Simulation summary

Crystal & Case & Theory & mh* (harmonic average over directions) [m_0] \\
\hline
anti-Ruddlesden–Popper Ba4As2O & +2.4% biaxial strain in the (100) plane & DFT (LDA) & 0.278 \\